Computed values

Task: estimate the DFT-HSE06 result for the Mg-P pair (Mg_Si–P_Si) in 4H-SiC [P63mc, hexagonal] (4H polytype, charge +1, spin 1, on the quasi-cubic site of Si and the quasi-cubic site of Si, about C1 symmetry, nucleus: Si with 4 C at 1.85 to 1.88 Å, 1.85 Å from the atom with the most spin).
Answer: Voronoi spin population of the atom 0.001 electrons, spin-up minus spin-down s occupation in the atom's PAW sphere -0.004 electrons, l = 1 component of the spin population in the atom's PAW sphere -0.005 electrons and integrated d spin density inside the atomic PAW sphere 0.009 electrons

Task: estimate the LAK on r2SCAN+rVV10 geometries result for γ-InSe (R3m) with Zn on 3.12% of the In sites (5.3×10²⁰ cm⁻³) (bulk layered crystal, periodic array of neutral dopants, site beside 3 Se and 1 In (in its layer's lower half, along z), at the undoped r2SCAN+rVV10 lattice, site symmetry 3m, no spin-orbit coupling) (remark: not checked against measurements; another form is close in energy, and other methods may prefer it).
Answer: scattering potential of the dopant for valence band holes (product of cell volume and r.m.s. matrix element, wave vector change 0.52 Å⁻¹, 0.36 eV from the band edge) 160 eV Å³